DFT results

According to r2SCAN, AgZnGaSe3 (space group Cm) (under uniaxial strain of +1% in the [010] direction) has an energy relative to the unstrained cell of 0.478 meV/atom and a uniaxial stress, positive in tension of 0.624 GPa.
At the HSE06 level, K2PbCd2Te4 (space group C2/m) (under uniaxial strain of +2% in the [100] direction) shows a calculated smallest direct gap of 1.842 eV, an energy relative to the unstrained cell of 1.452 meV/atom and a uniaxial stress, positive in tension of 0.697 GPa.
At the r2SCAN+rVV10 level, MnFeCo4Ga2 (space group R3m) (ordered R3m structure with 75% unlike-atom pairs) (remark: doubtful: it includes the strain energy of another functional's geometry) shows an energy relative to the R-3m order with 100% unlike pairs of 21.10 meV/atom.
At the MS2 level, Ba2TlPCl2 (space group P-6m2) ((0001) plane strained biaxially by +4.5%) shows a calculated band gap of 0.46 eV.
According to r2SCAN, Ta2NbIr3Al3 (space group Amm2) has a formation energy of -0.74 eV per atom.
According to PBEsol, Mg5CoNi2O8 (space group P4/mmm) (remark: not the ground state) has a formation energy of -1.93 eV per atom.
At the HSE06 level, Ti3WN6 (space group Cmc21) shows a calculated smallest direct gap of 2.144 eV.
At the MACE-MPA-0 (machine-learned potential) level, ZrWGe (space group I4/mmm) shows a bulk modulus of 178 GPa.
At the mBEEF level, Mn2B2Si (space group Cmmm) shows a calculated band gap of 0.00 eV.
At the MACE-MPA-0 (machine-learned potential) level, SrInSn4 (space group Immm) shows a lowest optical phonon at the zone centre (negative if imaginary) of 41.04 cm⁻¹.
According to r2SCAN, Ba2MgAs2 (space group Ibam) has a volume of 32.1 Å³ per atom.
According to PBEsol, Co6In5Al (space group Cmmm) has a calculated band gap of 0.00 eV.
According to PBEsol, Au2InSb (space group P4/mmm) has a density of states within about 0.2 eV of the Fermi level of 0.381 states/eV per atom and a mean Fermi velocity of 10.61 10⁵ m/s.
According to BEEF-vdW, Ta3W2Mo (space group Cmmm) has a calculated band gap of 0.00 eV.
According to PBEsol, V2Al5Fe (space group Cmmm) has a calculated band gap of 0.00 eV.
At the PBEsol level, Sc2CoPb (space group P4/mmm) (remark: doubtful) shows a density of states within about 0.2 eV of the Fermi level of 0.648 states/eV per atom and a largest spin moment on one atom of 0.640 μB.
At the PBEsol level, MnCo8Pt2Pd (space group Amm2) shows a volume of 11.9 Å³ per atom.
At the HSE06+D3 level, GeCl3 (space group R-3) (at 4 GPa) shows a lattice constant a of 5.889 Å, a lattice constant c of 19.73 Å, a density of 3.009 g/cm³, a mean distance to the nearest neighbour of 2.107 Å, a shortest distance from Ge to its first shell of neighbours of 2.107 Å and a longest distance from Ge to its first shell of neighbours of 2.107 Å.
At the r2SCAN level, Gd3Sn7 (space group Cmmm) shows a formation energy of -0.55 eV per atom.
At the PET-OMat-S (machine-learned potential) level, Y5CuIn4 (space group P4/mmm) shows a formation energy of -0.46 eV per atom.
At the PET-OMat-S (machine-learned potential) level, La3BiSe2 (space group P-3m1) shows an elastic constant C44 of 46.24 GPa, a Poisson's ratio (Hill average) of 0.292, a longitudinal speed of sound in a polycrystal of 3.743 km/s, a transverse speed of sound in a polycrystal of 2.028 km/s and an elastic Debye temperature of 214.2 K.
According to PBEsol, Ta4Mo3 (space group C2/m) ((001) plane strained biaxially by -0.5%) has a volume of 16.4 Å³ per atom.
According to PBEsol+DMFT, tetragonal SrCuO2 (-3.6% (100) biaxial strain, out-of-plane dimension fixed) has a largest lasting moment of a d shell in the paramagnet of 0.160 μB, a largest instantaneous moment of a d shell of 0.759 μB and a mass enhancement of the quasiparticles of 1.645.
At the PBEsol level, Ti8Ru3Pd (space group P4/mmm) shows a density of states within about 0.4 eV of the Fermi level of 0.906 states/eV per atom, a shear modulus (Hill average) of 84.06 GPa, a Young's modulus (Hill average) of 216.8 GPa, an elastic constant C11 of 311.8 GPa, an elastic constant C12 of 104.1 GPa and an elastic constant C13 of 119.2 GPa.
At the r2SCANh level, MgLiCuSnSTe3 (space group P1) shows an onset of strong absorption (10 per μm) of 2.020 eV, a reflectance at 589 nm of 29.93 %, a refractive index at 589 nm of 3.281, an extinction coefficient at 589 nm of 0.634, a refractive index at 193 nm of 2.329 and an extinction coefficient at 193 nm of 2.031.
At the HSE06 level, NbVN (space group P4/nmm) (remark: without LO-TO splitting) shows a highest zone-center phonon frequency of 569 cm⁻¹.
At the AM05 level, Cu2GeSSe2 (space group Cmc21) (remark: doubtful: it includes the strain energy of another functional's geometry) shows a formation energy of -0.22 eV per atom.
According to r2SCAN, Ca4AgSnN2 (space group Amm2) has a formation energy of -0.80 eV per atom.
According to r2SCAN, Ti2W3Ni (space group C2) (pressurized to 6 GPa) has a density of states within about 0.2 eV of the Fermi level of 0.830 states/eV per atom.
According to rVV10, MnIrO4 (space group P2/m) ((100) plane strained biaxially by +1%) has a density of states within about 0.2 eV of the Fermi level of 0.471 states/eV per atom, a spin polarisation near the Fermi level of 44.92 %, a largest spin moment on one atom of 2.651 μB, an energy relative to the unstrained cell of 2.265 meV/atom and a mean in-plane stress, positive in tension of 3.121 GPa.
At the HSE06+D3(BJ) level, C10H18Br2N4S2Sn (space group P-1) (pressurized to 6 GPa) shows a calculated smallest direct gap of 4.529 eV.
At the HSE06 level, CoPt7 (space group Fm-3m) shows a net magnetic moment of 0.67 μB per atom.